At the r²SCAN level, Sc2NiCu2 (I4/mmm) shows a density of 6.043 g/cm³, a mean distance to the nearest neighbour of 2.662 Å, a lattice constant a of 3.227 Å, a lattice constant c of 14.55 Å and a mean distance from the Ni site to its 14 nearest neighbours of 2.921 Å. According to r²SCAN, Lu<sub>3</sub>CP (Cmcm) has a density of 9.921 g/cm³, a mean distance to the nearest neighbour of 2.474 Å, a lattice constant a of 3.668 Å, a lattice constant b of 11.55 Å, a lattice constant c of 8.973 Å and a mean distance from the Lu site to its 2 nearest neighbours of 2.408 Å. At the r²SCAN level, KCaTi<sub>2</sub>O<sub>6</sub> (P4/mmm) shows a density of 3.816 g/cm³, a mean distance to the nearest neighbour of 2.101 Å, a lattice constant a of 5.513 Å, a lattice constant c of 3.878 Å and a mean distance from the Ti site to its 6 nearest neighbours of 1.947 Å. According to r²SCAN, ordered Hf3Zr0.5Ti0.5P (P4/mmm) has a density of 9.438 g/cm³, a mean distance to the nearest neighbour of 2.593 Å, a lattice constant a of 4.816 Å, a lattice constant c of 9.650 Å and a mean distance from the P site to its 6 nearest neighbours of 2.418 Å.